Computed values

| Crystal | Symmetry | Method | Mg–neighbour distance averaged over the 5 closest atoms [angstrom] | Zn–neighbour distance averaged over the 5 closest atoms [angstrom] |
|---|---|---|---|---|
| MgZn₃Ge₄Te₁₂ | Pm | PBEsol | 2.845 | 2.824 |